| Formula | Symmetry | System | Theory | Remark | Result |
|---|---|---|---|---|---|
| Ti6MnP2 | P31m | V substituting for Ti (12-fold site), 1 in 18 | r2SCAN meta-GGA | - | density of states N(E) averaged over approximately EF ± 0.4 eV 0.932 states/eV per atom |
| Hf2S5TaTe | #1 | Se at the S position (Se_S) (site 2 of 5), on 1 of 20 sublattice sites | r2SCAN+D3(BJ) | doubtful: the cells may differ in a second way, such as a distortion that only some of them made, so their differences needn't come from the stated change | density of states N(E) averaged over approximately EF ± 0.4 eV 0.247 states/eV per atom |
| Sr2PtPd3Ga4 | P-4m2 | Pb substituting for Ga (site 1 of 3), 1 in 16 | rev-vdW-DF2 | - | density of states N(E) averaged over approximately EF ± 0.4 eV 0.507 states/eV per atom |
| OY4 | #221 | Lu at the Y position (Lu_Y) (12-fold site), on 1 of 32 sublattice sites | SG4 | - | density of states N(E) averaged over approximately EF ± 0.4 eV 1.194 states/eV per atom |
| AuCs2O4Pd | #38 | neutral Pd vacancy (V_Pd), 32 atoms/cell | HSE12s | - | density of states N(E) averaged over approximately EF ± 0.4 eV 0.419 states/eV per atom |
| Al3MgSr | #119 | neutral Mg self-interstitial (Mg_i), 45 atoms/cell | r2SCAN meta-GGA | - | density of states N(E) averaged over approximately EF ± 0.4 eV 0.280 states/eV per atom |
| ordered Hf0.75Zr0.25Se1.75Te0.25 | #156 | Br at the Se position (Br_Se) (site 5 of 7), on 1 of 21 sublattice sites | rev-vdW-DF2 | - | density of states N(E) averaged over approximately EF ± 0.4 eV 0.264 states/eV per atom |
| Ru6IrAg | P4/mmm | neutral Ir vacancy, 32-atom cell | HSE06 hybrid DFT | - | density of states N(E) averaged over approximately EF ± 0.4 eV 1.030 states/eV per atom |
| CoGaPtTi | #160 | neutral Ga vacancy (V_Ga), 32 atoms/cell | DFT (PBEsol) | - | density of states N(E) averaged over approximately EF ± 0.4 eV 0.677 states/eV per atom; spin polarization ratio near the Fermi energy -3.53 %; total spin moment ms of the cell 1.741 Bohr magnetons; largest single-site spin moment (m_max) 1.236 Bohr magnetons |
| Ca2InZn3 | #8 | - | optB88-vdW | - | density of states N(E) averaged over approximately EF ± 0.4 eV 0.484 states/eV per atom |
| Nb3Mo2 | I4/mmm | neutral Mo vacancy, 25-atom cell | SG4 | - | density of states N(E) averaged over approximately EF ± 0.4 eV 0.855 states/eV per atom |
| CoIrSi2Sr2 | #115 | neutral Ir-on-Si antisite defect (Ir_Si), 24 atoms/cell | TASK | - | density of states N(E) averaged over approximately EF ± 0.4 eV 0.568 states/eV per atom |
| spinel MgO4V2 | #227 | Cr at the Mg position (Cr_Mg), on 1 of 4 sublattice sites | DFT-LDA | not the ground state | density of states N(E) averaged over approximately EF ± 0.4 eV 0.748 states/eV per atom; spin polarization ratio near the Fermi energy 64.14 %; total spin moment ms of the cell 18.15 Bohr magnetons; largest single-site spin moment (m_max) 3.372 Bohr magnetons |
| AuSbSn | #216 | neutral Cu in an interstitial position (Cu_i), 24 atoms/cell | HSE06 hybrid DFT | - | density of states N(E) averaged over approximately EF ± 0.4 eV 0.301 states/eV per atom |
| VSiSb | P4/nmm | - | MS1 | - | density of states N(E) averaged over approximately EF ± 0.4 eV 0.234 states/eV per atom |
| Ca2CoC2N2 | Ibam | Ga substituting for Co, 1 in 4 | HSE06 hybrid DFT | - | density of states N(E) averaged over approximately EF ± 0.4 eV 0.138 states/eV per atom |